First-principles data

| Formula | Space group | System | Functional | Remark | Result |
|---|---|---|---|---|---|
| trigonal Na2Sb2Th | #164 | - | PBEsol | - | enthalpy of formation -0.59 eV/atom |
| RbScTe2 | R-3m | - | LDA | - | lowest optical-branch frequency at the BZ center (negative for an imaginary mode) 73.55 1/cm |
| orthorhombic Be4O3S | #38 | (001)-plane biaxial strain: -1% | r2SCAN+D3(BJ) | - | E(ε) − E(0) 1.950 meV/atom; mean biaxial stress (tension positive) -3.603 GPa |
| rhombohedral BiLiO6Sc2 | #146 | - | WC | - | enthalpy of formation -2.43 eV/atom |
| Rb2CaCl2Br2 | I4/mmm | - | PBEsol | - | mean high-frequency relative permittivity 2.724; mean long-wavelength refractive index 1.650; birefringence (n_e − n_o) 0.018 |
| orthorhombic Br3Cs2HgI | #71 | - | LDA | - | hole effective mass (harmonic mean over directions) 0.363 m_e; G_H 5.82 GPa; Hill-averaged Young's modulus 15.95 GPa; Poisson's ratio (Voigt–Reuss–Hill average) 0.371; longitudinal sound speed in the polycrystalline material 2.387 km s⁻¹ |
| trigonal CdPb4SnTe6 | #164 | - | N12 | doubtful | conduction-band effective mass 0.13 m_e |
| monoclinic Cl3GaRb | #12 | - | r2SCAN+D3(BJ)-ATM | - | hole effective mass (harmonic mean over directions) 2.702 m_e |
| tetragonal Al6HfV | #123 | - | r2SCAN | - | average DOS within approximately ±0.2 eV of the Fermi level 0.273 states/eV per atom |
| Mg3GaN3 | P4/mmm | - | r2SCAN | - | computed band gap E_g 0.00 eV |
| orthorhombic C4Hf3Ta | #65 | - | PBEsol | - | bulk modulus B 274 GPa |
| trigonal Mg2STe | #156 | (0001)-plane biaxial strain: +0.75% | r2SCAN | without LO-TO splitting | highest optical phonon frequency at Γ 347 1/cm |